Computed values

Co3PdMn4 (Im-3m); PET-OMat-S (machine-learned potential); lowest optical-branch frequency at the BZ center (negative for an imaginary mode) 125.8 cm^-1
Ti<sub>2</sub>CuAg<sub>3</sub> (No. 187), (11-20)-plane biaxial strain: +1.5%; SevenNet-l3i5 (machine-learned potential); lowest optical-branch frequency at the BZ center (negative for an imaginary mode) -44.59 cm^-1
Nb<sub>3</sub>Au (No. 223), (111)-plane biaxial strain: +1.5%; HSE06; lowest optical-branch frequency at the BZ center (negative for an imaginary mode) 72.28 cm^-1
1T-TiS<sub>2</sub> (No. 164), uniaxial strain ε = +1% along [11-20]; HSE06+D3(BJ); lowest optical-branch frequency at the BZ center (negative for an imaginary mode) 149.2 cm^-1
Ni<sub>3</sub>Sn<sub>4</sub> (No. 12), sheared by +1.2% between the [010] and [100] axes; r2SCAN; lowest optical-branch frequency at the BZ center (negative for an imaginary mode) 96.75 cm^-1
AuCu<sub>2</sub>Zn (No. 123); PET-OMAD-S (machine-learned potential); lowest optical-branch frequency at the BZ center (negative for an imaginary mode) 105.8 cm^-1
GeSiO<sub>4</sub> (No. 47); PBEsol; lowest optical-branch frequency at the BZ center (negative for an imaginary mode) 158.9 cm^-1; average κ<sub>L</sub> at room temperature 36.05 W m-1 K-1; mean phonon thermal conductivity κ<sub>ph</sub> at room temperature, excluding phonon-isotope scattering 37.63 W m-1 K-1
Ti3CuRh2 (P4/mmm); HSE06; lowest optical-branch frequency at the BZ center (negative for an imaginary mode) 85.80 cm^-1
Li<sub>2</sub>RuIn (No. 216); HSE06; lowest optical-branch frequency at the BZ center (negative for an imaginary mode) 172.1 cm^-1
SiH<sub>3</sub>Cl (No. 36), at a pressure of 4 GPa; rVV10; lowest optical-branch frequency at the BZ center (negative for an imaginary mode) 72.29 cm^-1
GeSi<sub>5</sub>C<sub>5</sub>Sn (No. 156), at a pressure of 5 GPa; GFN1-xTB (tight binding); lowest optical-branch frequency at the BZ center (negative for an imaginary mode) 66.26 cm^-1
Ta3V2W (Cmmm); HSE06; lowest optical-branch frequency at the BZ center (negative for an imaginary mode) 102.6 cm^-1